DFT results

Ga_As near the interface of Al$_{2}$O$_{3}$-capped, cation-terminated In$_{0.5}$Ga$_{0.5}$As(001), 0.7 Å into the In0.5Ga0.5As from interface 2, the lower cation-terminated (001) face of In0.5Ga0.5As against Al2O3, at a site bonded to 2 Ga + 2 In, Fermi level at the VBM of In0.5Ga0.5As, against α-Ga and grey As; HISS (remark: one site in one model; its depth differs with its charge; a hybrid's energy for a metal is a doubtful reference; not checked against measurements); formation energy, charge state -1 2.73 eV; formation energy, charge state -2 3.62 eV
α-cristobalite SiO2(101) with 4.9 single silanols per nm², band of the O-H stretch of hydrogen-bonded OH bonded to Si (the lower in wavenumber of 2 such; one mode per cell) at the reacting site before the step Zr-O-H* + HfCl4 → Zr-O-HfCl3* + HCl (earlier: ZrCl4 binds at O-H and loses Cl as HCl, then H2O replaces the grafted group's Cl with OH, releasing HCl (three times)), 1.6 nm² cell; PBEsol (remark: such values missed their lab check in r2SCAN+rVV10); harmonic frequency ω 3055 1/cm
amorphous InGaZnO$_{4}$ (a-InGaZnO$_{4}$), Zn atom (with a share of the trapped electrons; neighbours O at 1.98, 2.01 and 2.10 Å; nearest metal Ga at 2.50 Å; 1.64 Å from the defect) at an O vacancy with one H 2.2 Å away (charge -1; as H on metal; the missing O was bonded to 1 Ga and 2 Zn; the metals nearest to the vacant site are Zn at 1.6 Å, Ga at 1.7 Å, Zn at 1.7 Å, Zn at 2.7 Å and Zn at 3.3 Å); HSE06 on r²SCAN geometries (remark: such values missed their lab check; a learned potential made the glass; it may ionize in a larger cell; metals trap two of the electrons, and in HSE06 such forms are almost never as stable as charge +1); C_Q (e²qQ/h) of ⁶⁷Zn 10.9 MHz; EFG asymmetry parameter η 0.60
reaction HCOOH* → HCO* + OH* on Ru(10$\bar{1}$5) precovered with 1.2 chd per nm², 1.69 nm² cell, chd: 1,3-cyclohexadiene; r²SCAN+rVV10//rev-vdW-DF2 (remark: the same calculation in rev-vdW-DF2 missed its lab check on clean surfaces' barriers; any barrier to entering the layer is left out); transition-state energy referenced to the vapor-phase reactant -0.89 eV
Ni$_{3}$Si in No. 221, Zr diffusion by exchange with a vacancy, on Ni's site, paired with a vacancy of Ni, rich limits set by the pure elements or spontaneous vacancies, ignoring other compounds; RPBE on r²SCAN geometries (remark: the same calculation in r2SCAN missed its lab check; diffusion in real samples may be far faster); Q with thermal equilibrium vacancies (Ni-rich limit) 1.93 eV; Q with thermal equilibrium vacancies (Si-rich limit) 1.36 eV
Si$_{0.5}$Ge$_{0.5}$ biaxially strained to match the underlying Si(001) substrate, Si vacancy (charge 0; 2.0 Å into the Si from the interface; nearest its centre are Si at 2.0 Å, Si at 2.1 Å and Si at 2.1 Å) in a stack; PBEsol on HSE06 geometries (remark: atoms' shifts narrowly missed their lab check; one small model of the interface); defect-induced initial-state Si 2p core-level shift for one atom 2.0 Å from the defect center 0.41 eV; defect-induced ΔE$_{B}$(Si 2p) (initial state, one atom 2.1 Å from the defect center, lower of 2 distinct values there) 0.31 eV; defect-induced Si 2p XPS binding energy shift in the initial-state approximation, averaged over the 2 atoms forming the higher-valued of 2 sets located 2.1 Å from the center of the defect 0.38 eV; average initial-state Si 2p BE shift due to the defect for 4 atoms 3.6 Å from its center 0.25 eV; average initial-state Si 2p BE shift due to the defect for 2 atoms 3.8 Å from its center -0.07 eV; average initial-state Si 2p BE shift due to the defect for 5 atoms 3.9 Å from its center -0.08 eV
non-crystalline GeSe$_{2}$, reaction Ge-Se + H2O → Ge-OH + H-Se of one molecule with one Ge-Se bond, at one 2.39 Å bond picked as typical, with the attacked Ge bonded to 4 Se, and the leaving Se to 2 Ge at an angle of 78° to the bond; rev-vdW-DF2 on r²SCAN+rVV10 geometries (remark: barely checked against measurements; a learned potential made the glass; probably about 0.2 eV too low, to judge by coupled cluster on molecules; the highest of 2 saddles); saddle-point energy (isolated molecule + pristine glass taken as zero) 1.04 eV; barrier to reaction from the molecule's energetically most favourable state beside the bond 1.42 eV
NbSi$_{2}$ in No. 180, P interstitial, under 1 bar each of PH3 and H2, if no compound forms; r²SCAN+rVV10 on rescaled r²SCAN geometries (remark: not checked against measurements); log10 of the equilibrium concentration of dissolved P in atoms per host atom at 100 °C -37.5; log10 of the equilibrium concentration of dissolved P in atoms per host atom at 400 °C -20.7; log10 of the equilibrium concentration of dissolved P in atoms per host atom at 800 °C -12.8